Simulation summary

formula & symmetry & functional & result \\
\hline
NpH2 & Fm-3m & DFT (r2SCAN) & mean Np Bader volume 22.7 Å³; mean H Bader volume 7.7 Å³ \\
I$_6$InRu & #5 & r2SCAN+rVV10 & electron effective mass 3.40 m_0 \\
NaRuO$_4$ (sodium perruthenate) & #88 & r2SCAN shifted to the HSE06 gap & theoretical absorption onset relative to the band gap 0.38 eV; direct absorption onset at α = 10 μm⁻¹ 1.80 eV; absorption coefficient at 589 nm from direct transitions 0.97 per μm; ideal solar cell efficiency for a 0.5 μm thick absorber with direct absorption only 11.6 % \\
AuGaV & #129 & DFT (r2SCAN) & number of 3d electrons per vanadium atom in filled states 4.0; centre of gravity of the occupied V 3d states with respect to the Fermi energy -1.40 eV; number of 5d electrons per gold atom in filled states 9.6; centre of gravity of the occupied Au 5d states with respect to the Fermi energy -4.90 eV; number of 4s electrons per gallium atom in filled states 1.2; centre of gravity of the occupied Ga 4s states with respect to the Fermi energy -7.19 eV \\
MgGeP$_2$ (magnesium germanium phosphide) & #122 & DFT (r2SCAN) & number of 4s electrons per germanium atom in filled states 1.3; mean energy of the filled germanium 4s states measured from the valence band edge -9.64 eV; number of 4p electrons per germanium atom in filled states 2.4; number of 3p electrons per phosphorus atom in filled states 4.1; mean energy of the filled phosphorus 3p states measured from the valence band edge -2.31 eV \\
C$_{12}$H$_{12}$ClCuN$_5$O$_6$ & #2 & r2SCAN+rVV10 & O–H nearest-neighbor distance 0.97 angstrom; C–H nearest-neighbor distance 1.08 angstrom; d$_{NN}$(N–N) 1.32 angstrom; C–N nearest-neighbor distance 1.33 angstrom; O–Cl nearest-neighbor distance 1.44 angstrom; Cu–N nearest-neighbor distance 1.94 angstrom \\
AlFeTi$_2$ & #123 & DFT (r2SCAN) & optical reflectivity R at 450 nm 55 %; optical reflectivity R at 550 nm 54 %; optical reflectivity R at 633 nm 52 %; optical reflectivity R at 650 nm 52 % \\
Ag$_5$Au$_4$Zn$_2$ & #10 & DFT (r2SCAN) & 4d-projected local density of states at the Fermi level per eV per silver atom 0.037; 5d-projected local density of states at the Fermi level per eV per gold atom 0.068; 3d-projected local density of states at the Fermi level per eV per zinc atom 0.005 \\
In$_2$LaY$_2$ & #63 & DFT (r2SCAN) & enthalpy of formation -0.48 eV/atom \\
Ni6ZnSb & P-6m2 & DFT (r2SCAN) & bulk modulus K 188 GPa \\
InPdRhZr & #216 & DFT (r2SCAN) & L* (CIELAB colour) 72; CIE a* -1; CIELAB b* -5; CIELAB chroma C* 5 \\
CuBr$_2$ (copper(II) bromide) & #12 & r2SCAN+rVV10 & electron effective mass 2.90 m_0 \\
DyP$_5$ & #11 & DFT (r2SCAN) & number of 5d electrons per dysprosium atom in filled states 1.9; mean energy of the filled dysprosium 5d states measured from the valence band edge -2.86 eV; number of 3p electrons per phosphorus atom in filled states 3.5; mean energy of the filled phosphorus 3p states measured from the valence band edge -3.85 eV \\
Cu$_2$Li$_2$O$_6$Te & #12 & r2SCAN+U & maximum local spin magnetic moment μ$_{spin}$ within a sphere 0.68 Bohr magnetons \\
Br$_4$K$_3$Tl & #139 & r2SCAN shifted to the HSE06 gap + spin-orbit coupling & ordinary refractive index at 589 nm 1.88; n$_c$(589 nm) 1.82 \\
Cr$_5$GaV$_6$ & #71 & DFT (r2SCAN) & 3d-projected local density of states at the Fermi level per eV per vanadium atom 1.01; 3d-projected local density of states at the Fermi level per eV per chromium atom 0.54; 4s-projected local density of states at the Fermi level per eV per gallium atom 0.046; 4p-projected local density of states at the Fermi level per eV per gallium atom 0.28 \\
ordered Rb$_{0.75}$Na$_{0.25}$F & #139 & DFT (r2SCAN) & conduction-band density-of-states effective mass 0.51 m_0; effective density of states at the conduction band edge at 300 K 9e+18 per cm³; energy separation to the next conduction band 2.11 eV; hole mass 3.0 m_0; valence-band density-of-states effective mass 15 m_0; effective density of states in the valence band at 300 K 1.5e+21 per cm³ \\
hexagonal lithium antimonide & - & r2SCAN shifted to the HSE06 gap & ordinary refractive index at 589 nm 3.17; n$_c$(589 nm) 3.18 \\
Cd$_3$Y & #225 & DFT (r2SCAN) & enthalpy of formation -0.31 eV/atom \\
BiMnGeO5 & C2/c & r2SCAN+U & D$_{calc}$ 6.87 g/cc \\
Mg$_{14}$NbY & #38 & DFT (r2SCAN) & DOS at E$_F$ 0.45 per eV per atom \\
CuFeV4O12 & C2 & r2SCAN+U & V–O nearest-neighbor distance 1.64 angstrom; Fe–O nearest-neighbor distance 1.97 angstrom; Cu–O nearest-neighbor distance 2.00 angstrom \\
NbS$_4$Sc & #12 & r2SCAN+rVV10 & elastic constant C$_{46}$ -17.3 GPa \\
As$_2$F$_{16}$MgXe$_2$ & #55 & r2SCAN+rVV10 & magnitude of the As quadrupole coupling constant 36.9 MHz; highest As NQR frequency 18.9 MHz; EFG tensor eigenvalue V$_{zz}$ for Xe 256 ×10²¹ V/m²; Xe quadrupolar asymmetry parameter η$_Q$ 0.01; magnitude of the Xe quadrupole coupling constant 707 MHz; highest Xe NQR frequency 353 MHz \\
Ge$_6$TaTi$_2$ & #21 & DFT (r2SCAN) & number of 4p electrons per germanium atom in filled states 2.7; centre of gravity of the occupied Ge 4p states with respect to the Fermi energy -3.79 eV \\
C$_{14}$H$_8$N$_2$ & #14 & hybrid DFT (HSE06) & theoretical bandgap 3.36 eV \\
GaCr4Te8 & F-43m & r2SCAN+rVV10 & theoretical bandgap 0.00 eV \\
6H-perovskite Ba$_3$O$_9$Ru$_2$Sm & - & DFT (r2SCAN) & electron effective mass 1.80 m_0 \\
Ni3CuC & Pm-3m & DFT (r2SCAN) & number of 3d electrons per nickel atom in filled states 8.7; centre of gravity of the occupied Ni 3d states with respect to the Fermi energy -2.07 eV; number of 3d electrons per copper atom in filled states 9.8; centre of gravity of the occupied Cu 3d states with respect to the Fermi energy -2.12 eV; number of 2p electrons per carbon atom in filled states 3.5; centre of gravity of the occupied C 2p states with respect to the Fermi energy -5.89 eV \\
F$_6$Rb$_3$Tl & #139 & DFT (r2SCAN) & EFG tensor eigenvalue V$_{zz}$ for Tl 17.0 ×10²¹ V/m²; Tl quadrupolar asymmetry parameter η$_Q$ 0.00 \\
CsFeI$_4$ (cesium tetraiodoferrate(III)) & #14 & hybrid DFT (HSE06) & max. abs. magnetic moment per Fe atom (within atomic spheres) 3.87 Bohr magnetons; max. abs. magnetic moment per I atom (within atomic spheres) 0.13 Bohr magnetons \\
CsGa$_2$H$_3$O$_{10}$P$_2$ & #14 & DFT (r2SCAN) & H–O nearest-neighbor distance 0.97 angstrom; P–O nearest-neighbor distance 1.53 angstrom; Ga–O nearest-neighbor distance 1.95 angstrom; Cs–O nearest-neighbor distance 3.10 angstrom \\